Simulation summary

Cu2VN2Br in #187; PBEsol (remark: doubtful: it includes the strain energy of another functional's geometry); formation energy from the elements 0.0 eV atom⁻¹
Sn5Zn2O7 in #12; r2SCAN; formation energy from the elements -1.1 eV atom⁻¹
platinum monobismuthide in #221; r2SCAN (remark: doubtful: it includes the strain energy of another functional's geometry); formation energy from the elements 0.0 eV atom⁻¹
MgCdZn2O4 in #156, ordered, space group P3m1, 10% unlike pairs; PBEsol; formation energy from the elements -1.6 eV atom⁻¹
InGa2As2Sb in #156; r2SCAN; formation energy from the elements -0.3 eV atom⁻¹
Zn6S4TeSe in #146; PBE+D3; formation energy from the elements -0.7 eV atom⁻¹
ThCr2Si2-type BaRu2As2 in I4/mmm; r2SCAN (remark: doubtful: it includes the strain energy of another functional's geometry); formation energy from the elements -0.8 eV atom⁻¹
Li4In2PbSn in #166; PBE; formation energy from the elements -0.3 eV atom⁻¹
Eu2YNi9Ga6 in P6/mmm; PBE+U; formation energy from the elements -0.4 eV atom⁻¹
ordered WS0.25Te1.75 in #156; LDA (remark: doubtful: it includes the strain energy of another functional's geometry); formation energy from the elements -0.2 eV atom⁻¹
Ga4Al2N5As in P3m1; SevenNet-0 (machine-learned potential); formation energy from the elements -0.6 eV atom⁻¹
HfPbSiGeO8 in #44; PBE (remark: doubtful: it includes the strain energy of another functional's geometry); formation energy from the elements -1.9 eV atom⁻¹
Ag6FeO4 in P63mc; PBE+U; formation energy from the elements -0.4 eV atom⁻¹
MgGe2SnO5 in P3m1; rev-vdW-DF2; formation energy from the elements -1.5 eV atom⁻¹
Pb3C2Ge in #156; WC (remark: doubtful: it includes the strain energy of another functional's geometry); formation energy from the elements 1.2 eV atom⁻¹
Mg3Na2P2S in #123; r2SCAN+D4 (remark: doubtful: it includes the strain energy of another functional's geometry); formation energy from the elements -0.7 eV atom⁻¹
RuPt2Te6 in C2/m; PBE; formation energy from the elements -0.3 eV atom⁻¹
SrSnS2 in #25; MACE-MPA-0 (machine-learned potential); formation energy from the elements -1.3 eV atom⁻¹
Ca2LaNbO6 in Pmm2; SevenNet-0 (machine-learned potential); formation energy from the elements -2.9 eV atom⁻¹
Cr2In in #139; LDA (remark: doubtful: it includes the strain energy of another functional's geometry); formation energy from the elements 0.3 eV atom⁻¹
Na2CoNiO4 in #164; PBEsol (remark: doubtful: it includes the strain energy of another functional's geometry); formation energy from the elements -1.2 eV atom⁻¹
Sr4MgTi3O10 in I-4m2; MACE-MPA-0 (machine-learned potential); formation energy from the elements -2.9 eV atom⁻¹
D88 Zr5Si3; PBE; formation energy from the elements -0.8 eV atom⁻¹; vs measured: formation enthalpy = -138 kcal/mol, or -0.748 eV/atom (298 K)
MgGaInO4 in #74; PBEsol; formation energy from the elements -2.1 eV atom⁻¹